* Ag₂Sr₂PSb [P-6m2, hexagonal], +4.5% (10-10) biaxial strain: DFT-PBEsol volume 26.7 Å³ per atom